Simulation summary

α-cristobalite SiO2(101) with 4.9 Q³ silanols/nm², O atom (in C2H6GaO3; bonded to O and C) of the adsorbed product of the step O-GaMe2* + O3 → O-GaMe(CH2-OOOH)* (earlier: GaMe3 binds at O-H and loses Me as CH4), adsorbed at a surface density of 0.61 × 10¹⁴ per cm² by r2SCAN ΔSCF on r2SCAN+rVV10 geometries (remark: its lab check passed, but had no case like this; the product may have lower forms) -> core-level O 1s binding energy (from the vacuum level of the adsorbate-free surface, calibrated to one measured line) 539.16 eV, core-level O 1s binding-energy shift (relative to the substrate's own line) 1.19 eV, initial-state part of the O 1s shift (relative to the substrate's own line) 1.55 eV, final-state (screening) part of the O 1s shift (relative to the substrate's own line) -0.36 eV
amorphous InGaZnO4 bearing 6.9 OH groups per square nanometer, O atom (in CH4AlO; bonded to H and Al; accepting an H bond from O) of the adsorbed product of the step O-AlMe2* + H2O → O-AlMe(OH)* + CH4 (earlier: AlMe3 monomer binds at O-H and loses Me as CH4), adsorbed at a surface density of 0.86 × 10¹⁴ per cm² by r2SCAN ΔSCF on r2SCAN+rVV10 geometries (remark: its lab check passed, but had no case like this; one small patch, and a learned potential made the glass; the surface is metastable, as it has a lower form; the product may have lower forms) -> core-level O 1s binding energy (from the vacuum level of the adsorbate-free surface, calibrated to one measured line) 535.64 eV, core-level O 1s binding-energy shift (relative to the substrate's own line) 1.10 eV, initial-state part of the O 1s shift (relative to the substrate's own line) -0.74 eV, final-state (screening) part of the O 1s shift (relative to the substrate's own line) 1.84 eV
dimerized Si(100) (2×1) fully covered by OH/H pairs, one per dimer, with the OH groups in line along one side of the row, surface O atom (bonded to H and Si, and to Al of the adsorbate; donating an H bond to O; 0.1 Å below the adsorbate-free surface's top heavy atom) beside intact adsorbed AlCl3, adsorbed at a surface density of 0.85 × 10¹⁴ per cm² by r2SCAN ΔSCF on r2SCAN+rVV10 geometries (remark: its lab check passed, but had no case like this) -> core-level O 1s binding energy (from the vacuum level of the adsorbate-free surface, calibrated to one measured line) 537.81 eV
hydroxylated m-HfO2(-111) slab with 2.3 singly coordinated and 2.3 bridge-bonded OH groups per nm² of surface, O atom (in C5H9O2; bonded to C, and to Hf of the surface; one of 2 alike) of reacted tBuCOOH (split into C5H9O2 (on Hf) and H (on O)), adsorbed at a surface density of 0.76 × 10¹⁴ per cm² by HSE06 ΔSCF on r2SCAN+rVV10 geometries (remark: its lab check passed, but had no case like this; other products may be lower) -> core-level O 1s binding energy (from the vacuum level of the adsorbate-free surface, calibrated to one measured line) 537.08 eV, core-level O 1s binding-energy shift (relative to the substrate's own line) 1.88 eV
bare TiO2 rutile (110) surface, surface O atom (bonded to 3 Ti, and to Mo of the adsorbate; 1.3 Å below the adsorbate-free surface's top heavy atom) beside the adsorbed product of the step MoO2Cl2 → MoO2Cl* + Cl*, adsorbed at a surface density of 0.87 × 10¹⁴ per cm² by HSE06 ΔSCF on r2SCAN+rVV10 geometries (remark: its lab check passed, but had no case like this; the product may have lower forms) -> core-level O 1s binding energy (from the vacuum level of the adsorbate-free surface, calibrated to one measured line) 536.20 eV, core-level O 1s binding-energy shift (relative to the substrate's own line) 0.06 eV
amorphous Al2O3 with 7.2 OH per nm², surface O atom (bonded to Al, and to Si of the adsorbate; accepting an H bond from O; 0.4 Å below the adsorbate-free surface's top heavy atom) beside reacted SiMeCl3 (split into CH3Cl2Si (on O) and Cl (with no bond to the surface)), coverage 0.90 per nm² by r2SCAN ΔSCF on r2SCAN+rVV10 geometries (remark: its lab check passed, but had no case like this; one small patch, and a learned potential made the glass; the surface is metastable, as it has a lower form; other products may be lower) -> core-level O 1s binding energy (from the vacuum level of the adsorbate-free surface, calibrated to one measured line) 536.69 eV, core-level O 1s binding-energy shift (relative to the substrate's own line) 0.65 eV, initial-state part of the O 1s shift (relative to the substrate's own line) 0.44 eV, final-state (screening) part of the O 1s shift (relative to the substrate's own line) 0.21 eV
clean (010)-oriented NiSi surface (Pnma convention, b shorter than a and c), O atom (bonded to C; O-C 1.16 Å) of intact adsorbed Co(CO)3(NO), adsorbed at a surface density of 0.89 × 10¹⁴ per cm² by PBEsol ΔSCF on r2SCAN+rVV10 geometries (remark: its lab check passed, but had no case like this; the thin slab distorts; the surface is metastable, as it has a lower form; partly dissociated, with a bond stretched by over 18%; a bond of the surface opens) -> core-level O 1s binding energy (from the Fermi level, calibrated to one measured line) 531.78 eV